First-principles data

Q: What does r²SCAN give for GePtV (space group P2$_{1}$/m, #11)?
A: The states at Fermi level with spin-orbit coupling is 0.39 per eV per atom.

Q: What does r²SCAN give for Pd4Pt4Ag (space group I4/mmm)?
A: The states at Fermi level with spin-orbit coupling is 1.29 per eV per atom.

Task: estimate the r²SCAN+rVV10 result for PdSe$_{2}$Te$_{2}$ (space group C2/m, #12).
Answer: states at Fermi level with spin-orbit coupling 0.38 per eV per atom

Task: estimate the r²SCAN+rVV10 result for As$_{2}$Ba$_{2}$Pt (space group C2/m, #12).
Answer: states at Fermi level with spin-orbit coupling 0.39 per eV per atom

Task: estimate the r²SCAN+rVV10 result for lanthanum diiodide (space group I4/mmm, #139).
Answer: states at Fermi level with spin-orbit coupling 0.38 per eV per atom

Q: What does r²SCAN give for Au$_{6}$SiSnSr$_{2}$ (space group Pmmn, #59)?
A: The states at Fermi level with spin-orbit coupling is 0.35 per eV per atom.

Q: What does r²SCAN give for Mg4Rh2CuAu (space group R-3m, rhombohedral)?
A: The states at Fermi level with spin-orbit coupling is 0.43 per eV per atom.

Q: What does r²SCAN give for Ir$_{6}$MgZr$_{5}$ (space group Immm, #71)?
A: The states at Fermi level with spin-orbit coupling is 0.62 per eV per atom and the cohesive energy with spin-orbit coupling is 6.51 eV/atom.

Q: What does r²SCAN give for Al$_{2}$AuCrIr$_{2}$Ti$_{2}$ (space group P$\bar{4}$m2, #115)?
A: The states at Fermi level with spin-orbit coupling is 0.47 per eV per atom.

Q: What does r²SCAN+rVV10 give for SrPdSb2 (space group Cmcm)?
A: The states at Fermi level with spin-orbit coupling is 0.36 per eV per atom.

Q: What does r²SCAN give for Au$_{2}$Sr$_{2}$Zn (space group C2/m, #12)?
A: The states at Fermi level with spin-orbit coupling is 0.46 per eV per atom.

Task: estimate the r²SCAN result for AuOTi$_{3}$ (space group Pm$\bar{3}$m, #221).
Answer: states at Fermi level with spin-orbit coupling 0.67 per eV per atom

Task: estimate the r²SCAN result for Al$_{3}$Pt$_{4}$SnSr$_{2}$ (space group P$\bar{4}$m2, #115).
Answer: states at Fermi level with spin-orbit coupling 0.47 per eV per atom

Task: estimate the r²SCAN result for AuNiTi (space group I4mm, #107).
Answer: states at Fermi level with spin-orbit coupling 0.40 per eV per atom

Task: estimate the r²SCAN result for AuLa$_{2}$Rh$_{2}$ (space group Cmmm, #65).
Answer: states at Fermi level with spin-orbit coupling 0.61 per eV per atom

Q: What does r²SCAN give for Au$_{3}$BaCa (space group Cmcm, #63)?
A: The states at Fermi level with spin-orbit coupling is 0.44 per eV per atom.

Task: estimate the r²SCAN result for K3BiOs2O9 (space group P-3m1).
Answer: states at Fermi level with spin-orbit coupling 0.28 per eV per atom

Task: estimate the r²SCAN+rVV10 result for SeSiTe$_{2}$Y$_{4}$ (space group P2/m, #10).
Answer: states at Fermi level with spin-orbit coupling 0.36 per eV per atom

Q: What does r²SCAN give for Bi$_{5}$MnZr$_{10}$ (space group I422, #97)?
A: The states at Fermi level with spin-orbit coupling is 0.71 per eV per atom.

Q: What does r²SCAN give for In$_{4}$Mg$_{2}$SnZr (space group I4/mmm, #139)?
A: The states at Fermi level with spin-orbit coupling is 0.52 per eV per atom.

Q: What does r²SCAN give for AuBiZr$_{6}$ (space group I4/mmm, #139)?
A: The states at Fermi level with spin-orbit coupling is 1.10 per eV per atom.

Q: What does r²SCAN give for Cu$_{4}$Ge$_{4}$Ta$_{5}$ (space group I4/m, #87)?
A: The states at Fermi level with spin-orbit coupling is 0.28 per eV per atom.

Q: What does r²SCAN give for MgTaIr2 (space group Pmmm)?
A: The states at Fermi level with spin-orbit coupling is 0.48 per eV per atom and the cohesive energy with spin-orbit coupling is 6.12 eV/atom.

Task: estimate the r²SCAN result for Ga$_{9}$Hf$_{2}$Sc (space group P4/mmm, #123).
Answer: states at Fermi level with spin-orbit coupling 0.29 per eV per atom